We ran PBEsol ΔSCF on r²SCAN+rVV10 geometries on a C atom (in C2H6N; bonded to 3 H and N; one of 2 alike) of the adsorbed product of the step Ta(NMe2)5 → Ta(NMe2)4* + NMe2* on bare monoclinic HfO2(-111) (coverage 0.76 per nm²) (remark: its lab check passed, but had no case like this; the product may have lower forms) and found that its C 1s core ionization energy (relative to the vacuum level of the surface with no adsorbate, calibrated using one experimental peak) is 290.09 eV.
We ran LAK on r²SCAN geometries on an O atom (bonded to 3 In and 1 Ga; 2.69 Å from the defect) at an O vacancy holding two H (charge 0; as two H on metals; the missing O was bonded to 3 In; nearest metals In at 2.1 Å, In at 2.2 Å, In at 2.2 Å, In at 3.0 Å and In at 3.4 Å) in amorphous phase of In-Ga-Zn-O with 4:1:1 cation stoichiometry (remark: such values missed their lab check; a learned potential made the glass) and found that its ¹⁷O quadrupolar coupling constant C_Q is -2.57 MHz.
When the band of the O-H stretch of OH bonded to Hf and Si (one mode per cell) at the reacting site before the step Hf-O-H* + InMe3 → Hf-O-InMe2* + CH4 (earlier: HfCl4 binds at O-H and loses Cl as HCl, then H2O replaces the grafted group's Cl with OH, releasing HCl (three times)) on α-cristobalite SiO2(101) with 4.9 single silanols per nm² (1.6 nm² cell) is calculated with rev-vdW-DF2 (remark: not checked against measurements), the per-cell infrared absorption intensity for light polarized normal to the surface is 14 km/mol.
We ran binary-encounter-Bethe (BEB) theory on G0W0 levels//ωB97X-D3(BJ) on gaseous HfCl2(NMe2)2 (name: dichlorobis(dimethylamido)hafnium) (remark: not checked against measurements) and found that its peak electron-impact TICS is 28.3 Å² and its incident electron energy at maximum ionization cross section is 72 eV.